DFT results

At the optPBE-vdW level, the (001) orthorhombic HfZn<sub>2</sub>Ga<sub>2</sub> surface [Cmcm, No. 63] (7.7-Å-thick slab) shows a work function of 4.46 eV.

According to DFT-PBEsol, the (100) tetragonal Pt<sub>5</sub>Au<sub>4</sub> surface [I4/mmm, No. 139] (8.5-Å-thick slab) has a work function of 5.29 eV.